{"formula": "amorphous Co40Fe30B20Nb10", "xc": "r2SCAN meta-GGA", "remark": "a learned potential made the glass", "dens. [g/cm3]": 7.992, "average coordination number Z": 12.1, "mean bond length [angstrom]": 2.487, "formation energy [eV atom⁻¹]": -0.0154}
{"formula": "(ZrO2)0.51(Ta2O5)0.214(La2O3)0.166(SiO2)0.11 glass", "xc": "r²SCAN+rVV10", "remark": "a learned potential made the glass", "dens. [g/cm3]": 6.260, "Young's modulus (Y) [GPa]": 105, "average cation CN": 6.21, "mean bond length [angstrom]": 2.170, "formation energy [eV atom⁻¹]": -3.45}
{"formula": "amorphous Si53B47 oxide", "xc": "r²SCAN+rVV10", "remark": "a learned potential made the glass", "dens. [g/cm3]": 2.016, "Young's modulus (Y) [GPa]": 36.3, "average cation CN": 3.52, "mean bond length [angstrom]": 1.518, "formation energy [eV atom⁻¹]": -2.78}
{"formula": "(ZrO2)0.681(HfO2)0.238(La2O3)0.081 glass", "xc": "r²SCAN+rVV10", "remark": "a learned potential made the glass", "dens. [g/cm3]": 6.445, "Young's modulus (Y) [GPa]": 129, "average cation CN": 6.58, "mean bond length [angstrom]": 2.189, "formation energy [eV atom⁻¹]": -3.71}